GGA-PBEsol run on MnNi6Co [Amm2] finished: net magnetic moment = 1.05 μB/atom
LDA (VWN) run on Eu₂STe [P4/mmm] finished: net magnetic moment = 3.48 μB/atom
r2SCAN meta-GGA run on rhombohedral BiFeO₃ [R3c] (remark: not the ground state) finished: net magnetic moment = 1.00 μB/atom; vs lab value: BiFeO3 (perovskite): saturation moment per atom 0.01 μB (in a saturating field, 5 K, weak ferromagnetism of canted antiferromagnet, epitaxial film, SQUID magnetometry)
DFT-LDA run on MnCoAs₂P₂ [P2], periodic 2/2 multilayer finished: net magnetic moment = 0.06 μB/atom
r2SCAN meta-GGA run on CoI₂, free-standing 2D crystal, double layer, interlayer rotation 180°, I over a subsurface I site finished: net magnetic moment = 1.00 μB/atom
AM05 run on Bi₂ScFeO₆ [R3], periodic 1/1 multilayer finished: net magnetic moment = 0.50 μB/atom
GGA-PBE run on FeBr₂, free-standing 2D crystal finished: net magnetic moment = 1.33 μB/atom
DFT-LDA run on Fe₂PdNi [P4/mmm] finished: net magnetic moment = 1.60 μB/atom